First-principles data

LaCo2BGe (space group I4mm) was studied in LDA, where its formation energy from the elements equals -0.55 eV/atom.
Mg2HgZn2Te5 (space group R3m) (at 2 GPa) was studied in PBEsol, where its volume per atom equals 30.0 Å³/atom.
Within HSE06, In3Al2N5 (space group I-4m2) is found to have a calculated minimum vertical band gap of 1.550 eV. When Al0.40In0.60N (alloy, P63mc) is measured, the optical gap is 2.3 eV (film, 298 K, apparent gap, high residual carrier concentration, optical transmittance).
Within PBEsol, NaSnAlF6 (space group P1) is found to have a volumetric mass density of 3.624 g/cm^3, an avg. NN distance rNN of 1.914 Å, a b lattice parameter of 5.422 Å, a lattice constant c of 5.475 Å and an average distance from the Na site to its 9 nearest neighbors of 2.751 Å.
Within MS2, Be5Hf (space group P6/mmm) is found to have a formation energy from the elements of -0.21 eV/atom.
Pb4ZnTeSe4 (space group I4/m) was studied in GFN1-xTB (tight binding), where its Hill-averaged shear modulus GH equals 28.38 GPa, its modulus of elasticity (Hill average) equals 74.80 GPa, its stiffness matrix element C11 equals 132.5 GPa, its stiffness matrix element C12 equals 37.44 GPa, its stiffness matrix element C13 equals 18.31 GPa and its stiffness matrix element C33 equals 210.0 GPa.
Within HSE06+D3, H6S2IBr (space group R3m) is found to have a Γ-point frequency of the computational cell's topmost phonon branch of 2315 cm⁻¹ and an enthalpy of mixing ΔH_mix from the R3m end members H3SBr and H3SI of 2.393 meV atom⁻¹.
Within PET-OMAD-S (machine-learned potential), Sn2SiGe3 (space group Cm) is found to have a softest optical mode frequency at q = 0 (negative if unstable) of 54.79 cm⁻¹, an average κL at room temperature of 14.40 W/(m K) and an isotropic average of the lattice thermal conductivity tensor at room temperature in the absence of isotopic disorder of 15.44 W/(m K).
Within PBEsol, magnesium boron nitride (space group P4/mmm) (+3% biaxial strain in the (001) plane) is found to have an elastic strain energy of 14.91 meV atom⁻¹ and a ⟨σ∥⟩ (tension positive) of 7.034 GPa.
cadmium orthosilicate (space group P-3m1) was studied in DD-r2SCANH, where its calculated minimum vertical band gap equals 4.355 eV.
Within HSE06, Ga3AlPAs3 (space group P3m1) is found to have a formation energy from the elements of -0.50 eV/atom.
Within PBEsol, Sc3Ir2In3 (space group P-62m) (remark: without LO-TO splitting) is found to have a highest-frequency Γ mode without LO–TO splitting of 244 cm⁻¹.
Al4InP3Se3 (space group Pmm2) was studied in PBEsol (remark: doubtful), where its εs equals 10.3.
Within r2SCAN-L, Sc3Ru2Au (space group Cmmm) (remark: doubtful: it includes the strain energy of another functional's geometry) is found to have a formation energy from the elements of -0.69 eV/atom.
PtCu (space group Pmmn) was studied in LDA, where its N(E) within ~0.2 eV of EF equals 0.843 states/eV per atom and its average Fermi velocity equals 3.580 10⁵ m/s.
SrB2HfO6 (space group R-3c) was studied in r²SCAN, where its electron band mass equals 0.91 mₑ.
Within r²SCAN, TaNbAu (space group P4/nmm) (on the lattice of TaNbPd) is found to have an electron-phonon resistivity at 300 K of 19.6 micro-ohm cm.
Within HSE06, half-Heusler LiAlGe is found to have a calculated minimum vertical band gap of 2.128 eV.
CsKBr2 (space group R-3m) was studied in r2SCAN+SOC, where its volume per atom equals 42.1 Å³/atom.
Within M05-2X, CaAgSb (space group F-43m) is found to have a calculated minimum vertical band gap of 3.387 eV.
Within r²SCAN, Hf3TiCN3 (space group Pm-3m) is found to have a volumetric mass density of 11.66 g/cm^3, an avg. NN distance rNN of 2.247 Å, a cell parameter a of 4.493 Å and an average distance from the Ti site to its 6 nearest neighbors of 2.247 Å.
Within PET-OMat-S (machine-learned potential), Fe2Pt3Ni (space group C2/m) is found to have a softest optical mode frequency at q = 0 (negative if unstable) of 96.70 cm⁻¹.
Cd8S6TeSe (space group Pm) (on the lattice of Hg8S6TeSe) was studied in r2SCAN0+SOC, where its calculated minimum vertical band gap equals 2.730 eV.
Within r²SCAN, MgZnHg4Se4Te2 (space group Cm) (at 4 GPa) is found to have a softest optical mode frequency at q = 0 (negative if unstable) of 11.68 cm⁻¹.
TiNb2Co (space group Imm2) (on the lattice of TiMo2Co) was studied in optB88-vdW, where its average Fermi velocity equals 2.450 10⁵ m/s.
Within Stillinger-Weber (force field), Zn2STe (space group P3m1) (-2.4% biaxial strain in the (11-20) plane) is found to have a volume per atom of 23.6 Å³/atom.
FrScTe2 (space group P63/mmc) was studied in LDA, where its formation energy from the elements equals -1.24 eV/atom.
BaCaBeSb2 (space group Cmc21) (-0.8% biaxial strain in the (100) plane) was studied in HSE06, where its calculated minimum vertical band gap equals 0.768 eV.
Within PBEsol, potassium diiodoaurate (space group C2/m) is found to have an εs of 4.1.
LaGaSe2 (space group Pmn21) was studied in PBEsol, where its bulk elastic modulus equals 63 GPa.
AgScAu2Si2 (space group Amm2) was studied in HSE03, where its N(E) within ~0.4 eV of EF equals 0.220 states/eV per atom.
Within PET-OMat-S (machine-learned potential), MnAlIn (space group Imma) (remark: not the ground state) is found to have a polycrystalline transverse sound velocity of 3.079 km/s and a Debye temperature (elastic) of 385.1 K.